DFT results

Task: estimate the HSE06-D3(BJ)//r2SCAN+rVV10 result for the reaction AlCl3(g) → AlCl2* + Cl* (dissociative adsorption; AlCl2 goes to the N atom and Cl to the In atom) at two top atoms that face each other across a trough (bare In and bare N) on clean InN (10-10) facet (1.61 nm² slab cell) (remark: r2SCAN+rVV10 missed its lab check on barriers).
Answer: energy barrier measured from the adsorbed state 0.46 eV, saddle-point energy relative to the separated reactants -3.61 eV and reverse barrier 0.54 eV

Task: estimate the LAK on r2SCAN geometries result for an O atom (bonded to 3 Ga; 3.30 Å from the defect) at interstitial H (charge +1; as a hydroxyl; nearest metals Ga at 2.5 Å, Ga at 2.6 Å, Ga at 3.1 Å, Ga at 3.4 Å and Ga at 3.5 Å) in amorphous GaZnO_x (Ga/Zn = 5/1) (remark: such values missed their lab check; a learned potential made the glass).
Answer: ¹⁷O QCC (C_Q) 5.19 MHz